Computed values

gaseous SiMe3Cl⁺, doublet, cation of: chlorotrimethylsilane
functional: ωB97X-D3(BJ)
largest C-Si-Cl angle: 115 degrees